DFT results

tetragonal Ti₆MnCu₄Cd₂ [I4/mmm, #139] by r2SCAN (remark: the magnetic order is undecided) → largest atom-resolved magnetic moment 0.67 μB, magnetisation μ0M 0.11 T, absolute spin polarisation at the Fermi level 30 %, ferromagnetic stabilization energy relative to the lowest competing magnetic order 3 meV per magnetic atom
cubic Zr₂W₃Re (3 1 0) surface [P4₃32, #212] by r2SCAN → electron work function 3.93 eV
monoclinic Hf₅Pb₂B₈ (0 0 1) surface [C2/m, #12] by r2SCAN → γ_surf 0.12 J/m2
tetragonal Ag₂ZnSnTe₄ [I-42m, #121] by r²SCAN+rVV10 → formation enthalpy -0.22 eV/atom
orthorhombic Y₃TaO₇ [C222₁, #20] by r²SCANh → magnetic moment 0.00 Bohr magnetons per atom
rhombohedral Bi₃O₃(AsO₄) [R3m, #160] by r2SCAN → cell volume per atom 15.5 Å³/atom
orthorhombic OsIr₂ (1 0 0) surface [Cmcm, #63] by r²SCAN+rVV10 → electron work function 5.09 eV
tetragonal Ti₄GeO₁₀ [I4₁/a, #88] by r2SCAN → magnetic moment 0.00 Bohr magnetons per atom
triclinic Bi₂Sc₃SbO₁₂ [P-1, #2] by r²SCAN+rVV10 → cell volume per atom 12.3 Å³/atom
orthorhombic SrCa(CO₃)₂ (0 1 0) surface [Pmc2₁, #26] by r2SCAN → IP 5.94 eV
tetragonal KZr₂N₃ [I4/mmm, #139] by r²SCANh → magnetic moment 0.00 Bohr magnetons per atom
tetragonal Hf₂FeIr₅B₂ (1 1 1) surface [P4/mbm, #127] by r2SCAN → γ_surf 2.61 J/m2
WNiB [Pnma] by PBEsol → bulk modulus B0 338 GPa
monoclinic WO2 [P21/c] by HSE06 → K_HSE06 308 GPa, shear modulus calculated with the HSE06 hybrid functional 151 GPa, HSE06 Young's modulus 390 GPa
rhombohedral Cs₂Rb₆K₆Si₄Te₃F₂₄ [R-3m, #166] by r2SCAN → magnetic moment 0.00 Bohr magnetons per atom
monoclinic Zn₃WO₆ [C2/c, #15] by r²SCAN+rVV10 → cell volume per atom 11.2 Å³/atom